Simulation summary

Compound; Case; Theory; Remark; ⁷¹Ga quadrupole coupling C_Q (eQV_zz/h) [MHz]; Electric-field-gradient (EFG) asymmetry η
amorphous Ga2O3; "Ga atom (bonded to 5 O; 3.87 Å from the defect) at interstitial H (charge -1; as a hydroxyl; nearest metals Ga at 2.6 Å, Ga at 2.6 Å, Ga at 2.8 Å, Ga at 2.9 Å and Ga at 3.1 Å)"; r2SCAN; "such values missed their lab check; a learned potential made the glass; metals trap two of the electrons, and in HSE06 such forms are almost never as stable as charge +1; includes a lasting rearrangement of the glass"; 8.4; 0.39
amorphous InGaZnO4; "Ga atom (bonded to 4 O; 3.26 Å from the defect) at an O vacancy holding two H (charge +2; as one H on metal and a hydroxyl; the missing O was bonded to 3 In and 1 Zn; nearest metals In at 1.8 Å, Zn at 2.0 Å, In at 2.4 Å, In at 2.6 Å and Ga at 3.5 Å)"; r2SCAN; "such values missed their lab check; a learned potential made the glass; includes a lasting rearrangement of the glass"; 12.4; 0.27